Sr3ZrHf2O9 (space group Cmmm, orthorhombic) by mBJ (remark: doubtful) → reciprocal of the direction-averaged inverse hole effective mass 1.469 m0
ordered GaAlSe1.5S1.5 (space group Cm, monoclinic) by DFT-PBE → reciprocal of the direction-averaged inverse hole effective mass 0.829 m0
InSc3O6 (space group R3) by DFT-r2SCAN (remark: doubtful) → reciprocal of the direction-averaged inverse hole effective mass 2.274 m0
HfSSe (space group P21/m, monoclinic), 2D sheet, thickness of 3 layers by PBE+D3(BJ) → reciprocal of the direction-averaged inverse hole effective mass 0.210 m0